{"formula": "tetragonal BaTiO3", "case": "palladium interstitial defect", "xc": "r2SCAN", "remark": "the perfect host is probably unstable at 0 K", "distance from the Pd atom to its nearest neighbour, O (charge +4) [Å]": 1.93, "distance from the Pd atom to its nearest neighbour, O (charge +3) [Å]": 1.93, "distance from the Pd atom to its nearest neighbour, O (charge +2) [Å]": 2.01, "distance from the Pd atom to its nearest neighbour, O (charge +1) [Å]": 2.12}
{"formula": "amorphous In-Ga-Zn-O (In:Ga:Zn = 1:1:4)", "case": "hydroxyl's H at interstitial H (charge +1)", "xc": "HSE06 on r2SCAN geometries", "remark": "such values missed their lab check, which had only other elements; a learned potential made the glass; most sites include a lasting rearrangement of the glass", "size of the quadrupole coupling C_Q of ²H (mean over the 5 sites where its O is bonded to 3 Zn) [MHz]": 0.240}
{"formula": "amorphous Ga-Zn-O with Ga:Zn = 1:5", "case": "O atom (bonded to 2 Ga and 1 Zn; 2.99 Å from the defect) at interstitial H (charge -1; as a hydroxyl; nearest metals Zn at 2.5 Å, Zn at 2.5 Å, Zn at 3.3 Å, Zn at 3.4 Å and Zn at 3.6 Å)", "xc": "HSE06 on r2SCAN geometries", "remark": "such values missed their lab check; a learned potential made the glass; it may ionize in a larger cell; metals trap two of the electrons, and in HSE06 such forms are almost never as stable as charge +1", "quadrupole coupling C_Q of ¹⁷O [MHz]": 5.85}
{"formula": "the aqueous oxidation of the Si-Si bond of SiH(OSiH3)(SiH3)-SiH3 (a cluster model of silicon's native oxide) by peracetic acid with HF", "case": "3 further explicit waters, etchant at 1 mol/L, its parts already together, multistep oxidation", "xc": "ωB97M-V/SMD//B3LYP-D4", "remark": "this method missed its lab check", "Gibbs energy of the reactant complex relative to the separated reactants (25 °C) [kJ/mol]": 26.9, "Gibbs energy of the first transition state relative to the separated reactants (Si-O forms and 3 H transfers, 25 °C) [kJ/mol]": 86.5, "Gibbs energy of the intermediate relative to the separated reactants (adduct, 25 °C) [kJ/mol]": 79.3, "Gibbs energy of the second transition state relative to the separated reactants (Si-O forms, Si-Si breaks, O-O breaks and H transfer, 25 °C) [kJ/mol]": 92.1, "Gibbs energy of the product complex relative to the separated reactants (25 °C) [kJ/mol]": -509.1}
{"formula": "baddeleyite-type HfO2", "case": "tungsten–zirconium defect pair (W_Hf–Zr_Hf), charge +1, spin 1/2, about C1 symmetry, nucleus: Hf with 7 O at 2.04 to 2.23 Å, 3.42 Å from the atom with the most spin", "xc": "HSE06", "net spin on the atom (in its Voronoi cell) [electrons]": 0.006, "net s spin on the atom (in its PAW sphere) [electrons]": 0.001, "net p spin on the atom (in its PAW sphere) [electrons]": 0.001, "net d spin on the atom (in its PAW sphere) [electrons]": 0.004}
{"formula": "heavily doped InGaZnO4 (R3m) in which 1.4×10²¹ rhenium atoms per cm³ replace 11.1% of the gallium atoms", "case": "Ga and Zn ordered into separate layers, periodic C1h impurity centers in the neutral charge state, lattice vectors from r2SCAN before doping, SOC off", "xc": "HSE06 on r2SCAN geometries", "remark": "not checked against measurements; another form is close in energy, and other methods may prefer it", "band velocity relative to the undoped band's (corrected for the array's band folding, conduction band, at the level that one electron per dopant would reach)": 0.96, "spectral weight kept by the unfolded band (conduction band, at the level that one electron per dopant would reach) [%]": 94, "share of the band on Re (conduction band, at the level that one electron per dopant would reach) [%]": 3.2, "share of the band on the replaced atom before doping (conduction band, at the level that one electron per dopant would reach) [%]": 1.8}
{"formula": "substrate-free HfO2 film with a thickness of 6 cation layers, cut parallel to the (001) plane of the polar Pca21 crystal", "case": "P ∥ c, 1×2 supercell of area 52 Å², 2 OH⁻/H⁺ adsorbate pairs on the +/− polar faces, 2 Lu on Hf sites plus 1 V_O, dopants in the first cation layer at the − face", "xc": "PBEsol on r2SCAN+rVV10 geometries", "remark": "not checked against measurements", "solution energy (taking up bixbyite Lu2O3 and giving off monoclinic HfO2) [eV per Lu]": -0.281}
{"formula": "interstitial H near the interface of HfSiO4 on Si(001)", "case": "6.8 Å into the amorphous HfSiO4 from interface 1, the upper (001) face of Si against HfSiO4, bonded to 1 O at charge +1, bonded to 1 Hf at charge -1", "xc": "TASK", "remark": "one site in one model; shallow levels aren't counted", "stable charge with the Fermi level at the VBM of Si [e]": 1, "stable charge with the Fermi level at the CBM of Si [e]": -1}
{"formula": "O diffusion along the coincidence interface of Ir(111) with Ti-terminated TiN(111)", "case": "matched at 16:13 surface cells, rotated by 13.9°, TiN strained by 0.8% and 0.8%", "xc": "r2SCAN", "remark": "this method missed its lab check; an idealized interface; metastable, as the host can rebuild around the defect", "activation energy including any defect formation (along [-101]) [eV]": 1.67, "activation energy including any defect formation (along [1-21]) [eV]": 1.67, "activation energy in the easiest direction minus the bulk's [eV]": -1.20, "activation energy in the easiest direction minus the bulk's, plus the segregation energy [eV]": -4.40}
{"formula": "O vacancy near an interface of the ZrO2/SiO2/Si(001) stack", "case": "amorphous SiO2 at its second interface with ZrO2 (interface 3), 0.8 Å into the SiO2, site with 1 bonds to Si and 2 to Zr", "xc": "r2SCAN", "remark": "one site in one model; a nearby site is lower; a lower state of another sort isn't counted; not converged with the cell's size; the same calculation in HSE06 missed its lab check", "effective correlation energy U (charge +1) [eV]": -0.09}
{"formula": "Cl–Si(111) (one Si–Cl bond per top-layer atom)", "case": "Cl atom (bonded to Si of the surface) of reacted ClF3 (split into Cl (on Si), 2 × F (on Si) and Cl2FSi (with Cl2Si from the slab, with no bond to the surface)), coverage = 0.87/nm2", "xc": "r2SCAN on r2SCAN+rVV10 geometries", "remark": "other products may be lower", "Bader charge of Cl (ground state) [e]": -0.72, "Bader charge of Cl (with the core hole, counting its charge) [e]": -0.07, "adsorbate's gain of Bader electrons with the core hole (which overstates the charge transfer)": 0.37}
{"formula": "amorphous Ga-Zn-O with Ga:Zn = 1:2", "case": "H atom (neighbours Zn at 1.61 Å (which has 3 O), Zn at 1.68 Å (3 O); nearest O at 2.59 and 2.74 Å) at interstitial H (charge -1; as H on metal; nearest metals Zn at 1.6 Å, Zn at 1.7 Å, Zn at 2.9 Å, Zn at 3.1 Å and Ga at 3.2 Å)", "xc": "HSE06 on r2SCAN geometries", "remark": "such values missed their lab check, which had only other elements; a learned potential made the glass; usually not the lowest form at this charge", "quadrupole coupling C_Q of ²H [MHz]": 0.069, "field-gradient asymmetry η": 0.50}